Calculated properties

1. MgO6Sn2Zn (Pm, monoclinic), SL with (m, n) = (2, 2): GGA-PBEsol average distance between Zn and its 5 nearest neighbours 2.052 Å, average distance between Mg and its 5 nearest neighbours 2.035 Å